| crystal | symmetry | case | theory | remark | formation energy E_f [eV] |
|---|---|---|---|---|---|
| CaH2O2 | No. 164 | neutral missing hydrogen atom, 70-atom supercell, referenced to the pure elements | DFT-r2SCAN | - | 2.99 |
| FeRhNi6 | P4/mmm | neutral Rh-on-Fe antisite, 32-atom cell, from the pure elements | DFT-PBEsol | - | 0.41 |
| Mg3Y3Au2Ga | No. 189 | neutral antisite gold on the yttrium sublattice, 27-atom supercell, referenced to the pure elements | DFT-r2SCAN | - | 1.37 |
| Mg4Bi3 | No. 220 | neutral antisite bismuth on the magnesium sublattice, supercell size: 28 atoms, chemical potential limit: Bi-rich | optB86b-vdW | doubtful: it includes the strain energy of another functional's geometry | 0.29 |
| Mo2GaB | No. 194 | neutral missing molybdenum atom, 32-atom supercell, referenced to the pure elements | DFT-r2SCAN | - | 2.47 |
| ZrPt3S2Se6 | No. 156 | neutral lithium at an interstitial site, 36-atom supercell, referenced to the pure elements | HSE06+D3(BJ) | doubtful: it includes the strain energy of another functional's geometry | -1.79 |
| Cr2TiO4 | No. 70 | neutral oxygen self-interstitial, 28-atom supercell, referenced to the pure elements | r2SCAN+rVV10 | doubtful: it relaxed to a cell whose proportions differ from the given one's by over 8% | -1.74 |
| Rb2ThSnS4 | No. 10 | neutral thorium self-interstitial, 32-atom supercell, referenced to the pure elements | DFT-PBEsol | - | -0.59 |
| Y4SiPTe2 | No. 10 | neutral missing tellurium atom (site 1 of 2), 32-atom supercell, referenced to the pure elements | DFT-PBEsol | - | 3.78 |
| TiSn4S2Se8 | No. 156 | neutral antisite sulfur on the selenium sublattice (site 2 of 8), 60-atom supercell, referenced to the pure elements | DFT (LDA) | doubtful: it includes the strain energy of another functional's geometry | -0.28 |
| Ta2WV3C6 | C2/m | neutral V vacancy (site 1 of 2), 24-atom cell, from the pure elements | r2SCAN+SOC | - | 4.27 |
| Zr2N2O | No. 12 | neutral missing zirconium atom (5-fold site), 30-atom supercell, referenced to the pure elements | DFT-r2SCAN | - | 10.87 |
| Ti6Ga2O | No. 225 | neutral missing oxygen atom, 36-atom supercell, referenced to the pure elements | MACE-MPA-0 (machine-learned potential) | - | 5.77 |
| MnPdCu4 | No. 216 | neutral antisite manganese on the palladium sublattice, 24-atom supercell, referenced to the pure elements | PET-OMat-S (machine-learned potential) | - | 1.15 |
| Ga7P2As5 | No. 8 | neutral antisite arsenic on the phosphorus sublattice (site 2 of 2), 28-atom supercell, referenced to the pure elements | DFT-r2SCAN | - | 0.12 |
| Hf2WGa2 | No. 127 | neutral antisite tungsten on the hafnium sublattice, 30-atom supercell, referenced to the pure elements | DFT-r2SCAN | - | 1.29 |